Q: What does HSE06@PBE give for Mg3Zn5S8 (Pm) (-2% biaxial strain in the (100) plane)?
A: The calculated band gap is 3.56 eV.

Q: What does GGA-PBEsol give for m-zirconia?
A: The elastic Debye temperature is 577.1 K.

Q: What does LAK give for CaCoNiAs2 (I-4m2) (biaxially strained by +2% in the (110) plane)?
A: The density of states within about 0.2 eV of the Fermi level is 0.356 states/eV per atom, the spin polarisation near the Fermi level is -4.67 % and the largest spin moment on one atom is 1.484 μB.

Q: What does GFN1-xTB (tight binding) give for WMo4S10 (Cm) (biaxially strained by +1% in the (100) plane)?
A: The hole mass (harmonic mean over directions) is 0.893 m_e, the energy relative to the unstrained cell is 1.214 meV/atom and the mean in-plane stress, positive in tension is 1.100 GPa.

Task: estimate the GGA-PBEsol result for ZrTaNbN3 (C2/c) (-0.5% uniaxial strain along [001]).
Answer: density of states within about 0.4 eV of the Fermi level 0.346 states/eV per atom

Task: estimate the PET-MAD-S 1.6 (machine-learned potential) result for tungsten triselenide (WSe3) (Pm-3m).
Answer: shear modulus (Hill average) 22.73 GPa, Young's modulus (Hill average) 62.25 GPa, elastic constant C11 176.4 GPa, elastic constant C12 31.25 GPa and elastic constant C44 7.61 GPa

Task: estimate the SevenNet-0 (machine-learned potential) result for honeycomb sodium iridate (ε_[010] = +2.4%, uniaxial).
Answer: energy relative to the unstrained cell 2.267 meV/atom and uniaxial stress, positive in tension 2.596 GPa

Q: What does GGA-PBE give for SnGeSiO6 (Cc)?
A: The volume is 13.2 Å³/atom.

Q: What does GGA-PBE give for NbCo2NiSi2 (Pmn21) (same cell size and shape as VCo2NiSi2)?
A: The calculated band gap is 0.00 eV.

Q: What does PET-OMAD-S+D3(BJ) (machine-learned potential) give for CaCdBr4 (P2/m) (ε_[001] = +1.5%, uniaxial)?
A: The volume is 28.3 Å³/atom.

Q: What does r2SCAN+D3(BJ) give for ScAlN2 (P4/mmm) (-0.8% biaxial strain in the (100) plane)?
A: The calculated smallest direct gap is 1.041 eV.

Q: What does GGA-PBEsol give for Cu3TaTe3Se (R3m)?
A: The calculated smallest direct gap is 1.552 eV.

Q: What does SevenNet-l3i5 (machine-learned potential) give for ZnSn4S5 (I4/mmm) (remark: without LO-TO splitting)?
A: The highest zone-center phonon is 298 cm-1.

Q: What does LAK give for KCNSe (Pbcm)?
A: The formation energy is -0.49 eV/atom.

Task: estimate the GGA-PBEsol result for Pb3SnTi2O9 (P4/mmm).
Answer: formation energy -2.08 eV/atom

Task: estimate the GLLB-SC result for GaAlN2 (P3m1) (ε_[0001] = +1.5%, uniaxial).
Answer: electron effective mass 0.25 m_e